r2SCAN gives ZrCu2As2 (P-3m1) a stiffness coefficient c11 of 206 GPa, a stiffness coefficient c12 of 78.3 GPa, a stiffness coefficient c13 of 78.4 GPa, a stiffness coefficient c33 of 187 GPa, a stiffness coefficient c44 of 27.7 GPa and a stiffness coefficient c14 of 11.9 GPa.

r2SCAN gives monoclinic potassium chlorate(V) a stiffness coefficient c11 of 36.5 GPa, a stiffness coefficient c12 of 20.9 GPa, a stiffness coefficient c13 of 10.3 GPa, a stiffness coefficient c22 of 40.4 GPa, a stiffness coefficient c23 of 6.7 GPa and a stiffness coefficient c33 of 32.6 GPa.

r2SCAN predicts that Pt7Ga3 (C2/m) has a stiffness coefficient c11 of 285 GPa, a stiffness coefficient c12 of 200 GPa, a stiffness coefficient c13 of 173 GPa, a stiffness coefficient c22 of 296 GPa, a stiffness coefficient c23 of 181 GPa and a stiffness coefficient c33 of 294 GPa.

r2SCAN gives AgCuIn2S4 (I-4) a stiffness coefficient c16 of 0.7 GPa.